Simulation summary

tungsten disilicide (space group I4/mmm, tetragonal), free-standing 1.14 nm thick (110) film, 5 layers of atoms, upper face decorated with ordered fluorine adatoms (5.6 nm⁻²), J ∥ [1-10], T = 300 K
functional: PBEsol + non-self-consistent spin-orbit coupling on rescaled r2SCAN geometries
remark: not checked against measurements; functionals differ widely on its moments
ballistic Landauer conductance per unit width at μ − EF = -0.2 eV: 5.24 G₀/nm
ballistic Landauer conductance per unit width at μ − EF = -0.1 eV: 5.62 G₀/nm
ballistic Landauer conductance per unit width at μ − EF = +0.1 eV: 5.26 G₀/nm
ballistic Landauer conductance per unit width at μ − EF = +0.2 eV: 5.54 G₀/nm

clean anatase-TiO2(101) slab, surface Ti atom (bonded to 5 O, and to F of the adsorbate; 0.5 Å below the adsorbate-free surface's top heavy atom; one of 2 alike) beside reacted NF3 (split into NO (with O from the slab, with no bond to the surface) and 3 × F (on Ti)), coverage = 0.86/nm2
functional: HSE06 ΔSCF on r2SCAN+rVV10 geometries
remark: its lab check passed, but had no case like this; other products may be lower; less sure for a transition metal in a compound
ΔEB(Ti 2p3/2) relative to the substrate line: 0.27 eV

gaseous Ru(allyl)I(CO), name: (allyl)(carbonyl)iodoruthenium
functional: G0W0@ωB97X-D3(BJ)//ωB97X-D3(BJ)
remark: not checked against measurements
binding energy of occupied level 13, counted from the highest, with levels of like energy grouped: 15.9 eV
binding energy of occupied level 14, counted from the highest, with levels of like energy grouped: 17.4 eV
binding energy of occupied level 15, counted from the highest, with levels of like energy grouped: 18.8 eV
binding energy of occupied level 16, counted from the highest, with levels of like energy grouped: 19.7 eV
binding energy of occupied level 17, counted from the highest, with levels of like energy grouped: 20.1 eV
binding energy of occupied level 18, counted from the highest, with levels of like energy grouped: 22.7 eV

4H-silicon carbide (space group P63mc, hexagonal), B_C-Mg_Si complex, minimum-energy configuration at every charge state
functional: DD-r2SCAN
remark: the pair may not be bound; not checked against measurements
(2−/3−) charge transition level above the VBM: 3.25 eV
pressure coefficient of ε(-2/-3) − EV: 5 meV/GPa
pressure coefficient of the (-2/-3) transition level relative to the conduction band, as depth below the CBM: -2 meV/GPa

H_i close to the Si(001)–Al2O3 boundary, 7.9 Å inside the Si at interface 2, the lower (001) face against Al2O3, bonds to 2 Si in the +1 charge state and to 1 Si in the -1 charge state
functional: TASK
remark: one site in one model; a metastable level in HSE06; the same calculation in HSE06 missed its lab check
0/-1 trap level above the silicon valence band edge: 0.56 eV

α-cristobalite SiO2(101) surface with 4.9 single silanol groups/nm², reaction O-Ta(NtBu)(NMe2)2* + NH3 → O-Ta(NtBu)(NH2)(NMe2)* + HNMe2 (co-reactant's ligand exchange; following O-H* + Ta(NtBu)(NMe2)3 → O-Ta(NtBu)(NMe2)2* + HNMe2; the grafted Ta is bonded to one O of the surface), computational cell spanning 1.63 nm^2
functional: HSE06-D3(BJ)//r2SCAN+rVV10
remark: r2SCAN+rVV10 missed its lab check on barriers; a lower path may exist
Ea (from the adsorbed state): 0.91 eV
energy of the transition state with respect to the infinitely separated reactants: 0.32 eV
Ea,rev (from adsorbed products): 0.65 eV
overall kinetic barrier (largest E_later − E_earlier over all pairs of states, counting desorption): 0.91 eV

Al(CH3CH(CH2)CH3)3 adsorbed on Al-terminated RuAl(100) precovered with 1.2 dmbd per nm², 1.61 nm² cell, dmbd: 2,3-dimethylbutadiene
functional: optB88-vdW//rev-vdW-DF2
remark: the same calculation in rev-vdW-DF2 missed its lab check on clean surfaces
adsorption energy (negative values indicate binding): -1.39 eV

zinc blende AlN with In on 4.17% of the cation sites and La on 4.17% of the cation sites, stress-free, one quasi-random Al44In2La2N48 cell
functional: r2SCAN+rVV10
CN_eff(Al): 4.0
mean Al bond length: 1.900 Å
CN_eff(La): 4.0
mean La bond length: 2.303 Å
CN_eff(In): 4.0
mean In bond length: 2.117 Å